r²SCAN+rVV10 gives polar orthorhombic ZrO$_{2}$ with Ti substituting for 9.38% of the cations (no applied stress, one quasirandom Zr$_{29}$Ti$_{3}$O$_{64}$ supercell, single-domain homogeneous reversal, Pbcm-mediated, O crossing from one side of the cation planes to the other) a mean distance moved by the anions relative to the cations of 0.747 Å and an effective anion charge averaged over the switching path of -2.03 e. r²SCAN+rVV10 predicts that Pca2_1 HfO$_{2}$:(La,Gd) with 3.12% La and 3.12% Gd on the cation sublattice and 1.56% charge-compensating V_O on the O sublattice (zero stress, single Hf$_{30}$LaGdO$_{63}$ SQS cell, homogeneous polarization switching with polar and spacer layers interchanged) has a mean distance moved by the anions relative to the cations of 0.531 Å and an effective anion charge averaged over the switching path of -1.94 e. r²SCAN+rVV10 gives polar orthorhombic (Pca21) HfO$_{2}$ with Gd on 6.25% of the cation sites and compensating vacancies on 1.56% of the O sites (cell relaxed to zero stress, single Hf$_{30}$Gd$_{2}$O$_{63}$ SQS, all units switched together via the tetragonal structure) (remark: the tetragonal structure is distorted) a mean distance moved by the anions relative to the cations of 0.537 Å and an effective anion charge averaged over the switching path of -1.94 e. r²SCAN+rVV10 gives polar orthorhombic (Pca21) HfO$_{2}$ with Mg on 3.12% of the cation sites and compensating vacancies on 1.56% of the O sites (uniform switching with polar-spacer interchange, (111) film, ε$_{biax}$ = -2%, one quasirandom Hf$_{31}$MgO$_{63}$ cell) a mean distance moved by the anions relative to the cations of 0.574 Å and an effective anion charge averaged over the switching path of -1.95 e. r²SCAN+rVV10 predicts that polar orthorhombic (Pca21) Hf0.5Zr0.5O2 with Ca on 3.12% of the cation sites, compensating vacancies on 1.56% of the O sites and uncompensated vacancies on 1.56% of the O sites (stress-free, one quasi-random Zr16Hf15CaO62 cell, uniform polarization reversal with the polar and spacer layers swapping roles) has a mean distance moved by the anions relative to the cations of 0.522 Å and an effective anion charge averaged over the switching path of -2.01 e. r²SCAN+rVV10 predicts that polar Pca2₁ orthorhombic HfO$_{2}$ ((001)-oriented layer strained biaxially by -3%, whole-crystal polarization flip by way of the tetragonal polymorph) has a mean distance moved by the anions relative to the cations of 0.616 Å and an effective anion charge averaged over the switching path of -2.05 e. r²SCAN+rVV10 gives polar orthorhombic (Pca21) ZrO$_{2}$ with In on 6.25% of the cation sites and compensating vacancies on 1.56% of the O sites (zero stress, single Zr$_{30}$In$_{2}$O$_{63}$ SQS cell, homogeneous polarization switching with polar and spacer layers interchanged) a mean distance moved by the anions relative to the cations of 0.545 Å and an effective anion charge averaged over the switching path of -1.96 e. r²SCAN+rVV10 predicts that polar orthorhombic (Pca21) HfO$_{2}$ with Ba on 3.12% of the cation sites and compensating vacancies on 1.56% of the O sites (no applied stress, one quasirandom Hf$_{31}$BaO$_{63}$ supercell, single-domain homogeneous reversal, Pbcm-mediated, O crossing from one side of the cation planes to the other) has a mean distance moved by the anions relative to the cations of 0.669 Å and an effective anion charge averaged over the switching path of -2.05 e.